We ran HSE06 on r2SCAN geometries on a Ga atom (neighbours O at 1.87, 1.90, 1.96, 1.96 and 2.02 Å; nearest metal In at 2.95 Å; 4.26 Å from the defect) at interstitial H (charge 0; as H on metal; nearest metals Zn at 1.8 Å, Ga at 2.7 Å, Zn at 2.8 Å, Ga at 3.1 Å and Ga at 3.2 Å) in a-InGaZnO4 cooled at a rate of 3 × 10¹² K/s (remark: a learned potential made the glass; this form is never the stable one in HSE06) and found that its s-projected atomic spin population (PAW sphere) is 0.000 electrons, its on-site p spin magnetisation within the PAW radius is 0.002 electrons and its net spin of d character in the atom's projector augmented-wave sphere is 0.001 electrons. When an O atom (neighbours Ga at 1.79 Å (which has 4 O), Zn at 1.93 Å (4 O), Zn at 1.98 Å (5 O); 2.39 Å from the defect) at interstitial H (charge 0; as H on metal; nearest metals Zn at 1.7 Å, Ga at 1.9 Å, Ga at 2.6 Å, Zn at 2.8 Å and Ga at 3.4 Å) in amorphous GaZnO_x (Ga/Zn = 2/1) is calculated with LAK on r2SCAN geometries (remark: a learned potential made the glass; the structure isn't a minimum in HSE06; this form is never the stable one in HSE06), the s-projected atomic spin population (PAW sphere) is 0.004 electrons and the on-site p spin magnetisation within the PAW radius is 0.070 electrons. We ran HSE06 on r2SCAN geometries on an In atom (neighbours O at 2.10, 2.11, 2.13, 2.16 and 2.18 Å; nearest metal Zn at 3.04 Å; 4.44 Å from the defect) at an O vacancy (charge +1; the missing O was bonded to 2 In and 2 Zn; nearest metals Zn at 1.8 Å, In at 2.2 Å, In at 2.5 Å, Zn at 2.6 Å and Ga at 3.3 Å) in amorphous In-Ga-Zn-O (In:Ga:Zn = 1:1:2) (remark: a learned potential made the glass; this form is never the stable one in HSE06) and found that its s-projected atomic spin population (PAW sphere) is 0.003 electrons, its on-site p spin magnetisation within the PAW radius is 0.000 electrons and its net spin of d character in the atom's projector augmented-wave sphere is 0.000 electrons. When a Ga atom (neighbours O at 1.86, 1.90 and 1.92 Å; H at 1.58 Å; nearest metal Ga at 3.02 Å; 1.58 Å from the defect) at an O vacancy holding one H (charge 0; as H on metal; the missing O was bonded to 3 Ga; nearest metals Ga at 1.9 Å, Ga at 2.0 Å, Ga at 2.4 Å, Ga at 3.4 Å and Ga at 3.6 Å) in am-Ga2O3 is calculated with r2SCAN (remark: a learned potential made the glass; it may ionize in a larger cell; this form is never the stable one in HSE06), the s-projected atomic spin population (PAW sphere) is 0.056 electrons, the on-site p spin magnetisation within the PAW radius is 0.032 electrons and the net spin of d character in the atom's projector augmented-wave sphere is -0.001 electrons. When a Zn atom (neighbours O at 1.89 and 1.90 Å; H at 1.73 Å; nearest metal Zn at 2.83 Å; 1.73 Å from the defect) with the most spin in its sphere at an O vacancy holding one H (charge 0; as H on metal; the missing O was bonded to 1 Ga and 3 Zn; nearest metals Zn at 1.8 Å, Ga at 1.9 Å, Zn at 2.2 Å, Zn at 2.7 Å and Zn at 3.5 Å) in amorphous In-Ga-Zn oxide (In:Ga:Zn = 1:3:6) is calculated with r2SCAN (remark: a learned potential made the glass; it may ionize in a larger cell; this form is never the stable one in HSE06), the s-projected atomic spin population (PAW sphere) is 0.057 electrons, the on-site p spin magnetisation within the PAW radius is 0.059 electrons and the net spin of d character in the atom's projector augmented-wave sphere is 0.002 electrons.